DFT results

wurtzite AlN, substitutional sulfur on the nitrogen site adjacent to substitutional sulfur on the nitrogen site, charge -1, spin 1/2, about Cs symmetry, nucleus: Al with 4 N at 1.86 to 1.89 Å, 4.96 Å from the atom with the most spin, mean of 2 alike by HSE06 hybrid DFT (remark: the isotropic part lacks core polarization) → principal ²⁷Al hyperfine value (smallest in size) 31.3 MHz, principal ²⁷Al hyperfine value (middle in size) 31.4 MHz, principal ²⁷Al hyperfine value (largest in size) 35.9 MHz
α-Al$_{2}$O$_{3}$ (No. 167), substitutional lanthanum on the aluminum site adjacent to substitutional zirconium on the aluminum site, charge -1, spin 1, about C1 symmetry, nucleus: Al with 6 O at 1.73 to 2.03 Å, 3.32 Å from the atom with the most spin by HSE06 hybrid DFT (remark: the isotropic part lacks core polarization) → principal ²⁷Al hyperfine value (smallest in size) 13.4 MHz, principal ²⁷Al hyperfine value (middle in size) 13.6 MHz, principal ²⁷Al hyperfine value (largest in size) 15.8 MHz